DFT results

## C12H8FeN10 (C2/m, No. 12)
r2SCAN+rVV10 results
bandgap pressure coefficient αP: 31.1 meV/GPa
calculated change in band gap per unit volumetric strain: -0.59 eV
calculated slope of the minimum direct gap vs. ln(V/V0): -0.76 eV
inverse volume compressibility: 19.1 GPa

## PrCo2P2 (I4/mmm)
r²SCAN results
DOS at the Fermi level: 0.47 per eV per atom